DFT results

formula & space group & case & method & remark & result & measured \\
\hline
tetragonal yttrium oxychloride (YOCl) & P4/nmm & (101)-oriented surface, 6.6-Å-thick slab & HSE06@PBE & - & calculated minimum direct energy gap 5.928 eV & - \\
MoAs2 & C2/m & (100) surface, 7.9 Å film & DFT-LDA & doubtful: it includes the strain energy of another functional's geometry & surface formation energy 1.55 J/m2 & - \\
RbCd4As3 & C2/m & - & DFT (PBE) & - & a-axis lattice constant 7.898 angstrom; lattice constant b 4.565 angstrom; c 12.80 angstrom; calculated density 5.586 g/cm^3; ⟨d$_{NN}$⟩ 2.827 angstrom; mean interatomic distance between arsenic and its 4 nearest neighbouring atoms 2.758 angstrom & - \\
PbGeSSe & Pmn21 & (100) surface, 4.1 Å film & DFT-LDA & - & ionization energy 5.09 eV & - \\
tetragonal HfVSi & P4/nmm & - & DFT-LDA & - & DOS within ~0.4 eV of E$_{F}$ 0.489 states/eV per atom & - \\
orthorhombic ordered Zr$_{0.5}$Ti$_{0.5}$WSi$_{2}$ & Pmm2 & Sb$_{\mathrm{Si}}$ center (next to 6 Si, 1 Ti, 3 W and 2 Zr), 1 in every 16 substituted & DFT-LDA & - & ΔE$_{sub}$ 0.98 eV & - \\
SnSi3C4 & P3m1 & (11-20) surface, 4.8 Å film & DFT-LDA & doubtful: it includes the strain energy of another functional's geometry & surface formation energy 2.67 J/m2 & - \\
Cr2I2ClBr3 & - & sheet & MS2 & doubtful: the cell and its end members may not have kept one structure & ΔE$_{mix}$ vs. isostructural 2D Cr$_{2}$Cl$_{3}$Br$_{3}$ and 2D Cr$_{2}$I$_{3}$Br$_{3}$ 0.788 meV per atom & - \\
monoclinic gallium(III) sulfide & - & (010)-oriented surface, 9.8-Å-thick slab & DFT (PBE) & - & electron affinity χ 4.43 eV & - \\
Li4RhH4 & I4/m & (001) surface, 8.0 Å film & revPBE & doubtful: it includes the strain energy of another functional's geometry & surface formation energy 0.62 J/m2 & - \\
PbO & Pmn21 & sheet, 2 layers & DFT-LDA & - & ionization energy 4.97 eV & - \\
monoclinic Mn$_{2}$CoNiP$_{2}$ & P2$_{1}$/m & (010)-oriented surface, 5.1-Å-thick slab & PET-OMat-S (machine-learned potential) & - & surface formation energy 1.88 J/m2 & - \\
HfNi2Si2 & I4/mmm & - & DFT (PBE) & - & DOS within ~0.4 eV of E$_{F}$ 0.523 states/eV per atom & - \\
stishovite (SiO2) & P42/mnm & (100) surface, 10.5 Å film & DFT (r2SCAN) & - & ionization energy 9.04 eV & SiO2 (amorphous): ionisation energy = 9.4 eV \\
rhombohedral ordered Sc$_{0.5}$Al$_{0.5}$N & R$\bar{3}$m & - & WC & - & calculated minimum direct energy gap 2.502 eV & - \\
tetragonal Th$_{2}$N$_{2}$Se & I4/mmm & V$_{\mathrm{Se}}^{0}$ center, 25-atom simulation cell, with respect to the elemental phases & DFT (r2SCAN) & - & formation energy 4.77 eV & - \\
ZrVSi2 & Pmn21 & (100) surface, 3.7 Å film & PET-OMat-S (machine-learned potential) & - & surface formation energy 1.83 J/m2 & - \\
SnCrTe$_{3}$ & - & freestanding sheet & DFT (PBE) & - & electron affinity χ 4.60 eV & - \\
tetragonal Co$_{3}$Cu & I4/mmm & (100)-oriented surface, 7.0-Å-thick slab & revPBE & - & DOS within ~0.2 eV of E$_{F}$ 1.122 states/eV per atom; spin polarisation near the Fermi level -79.41 %; largest local magnetic moment (spin contribution) 1.780 μB & - \\
zinc selenide (ZnSe) & - & slab cut parallel to the (110) plane, thickness ~8 Å, S replacing the outermost Se atoms & DFT-LDA & - & ionization energy 6.09 eV & - \\
rhombohedral PtAu & R$\bar{3}$m & (11$\bar{2}$0)-oriented surface, 4.2-Å-thick slab & EAM (force field) & - & surface formation energy 0.90 J/m2 & - \\
TiMo4 & Fmmm & (010) surface, 4.5 Å film & DFT (PBE) & - & DOS within ~0.2 eV of E$_{F}$ 1.336 states/eV per atom & - \\
trigonal CrPCl & P3m1 & freestanding sheet, layer count 1 & DFT-LDA & doubtful & ionization energy 6.06 eV & - \\
trigonal Sn$_{2}$GeSeTe$_{2}$ & P3m1 & P$_{\mathrm{Te}}$ center (next to 3 Ge and 3 Sn), 1 in every 8 substituted & DFT (PBE) & doubtful: it includes the strain energy of another functional's geometry & ΔE$_{sub}$ 0.68 eV & - \\